Calculated properties

| Formula | System | Functional | Remark | e²qQ/h for ⁶⁹Ga [MHz] | Local spin population from Voronoi analysis [electrons] |
|---|---|---|---|---|---|
| α-GaN | iron dopant on a gallium site, charge -1, spin 2, about Cs symmetry, nucleus: Ga with 4 N at 1.90 to 1.96 Å, 3.18 Å from the atom with the most spin, mean of 2 alike | PBEsol on HSE06 geometries | not a gapped ground state in this method | -11.6 | 0.010 |